r2SCAN run on a-InGaZnO₄, Zn atom (bonded to 4 O; to 5 O without the defect; 2.49 Å from the defect) at an O vacancy holding one H (charge +1; as H on metal; the missing O was bonded to 2 In and 2 Zn; nearest metals Zn at 1.9 Å, In at 2.0 Å, In at 2.4 Å, Zn at 2.5 Å and Zn at 3.8 Å) (remark: such values missed their lab check; a learned potential made the glass) finished: ⁶⁷Zn NQCC (C_Q) = -32.7 MHz, asymmetry parameter η of the electric field gradient tensor = 0.78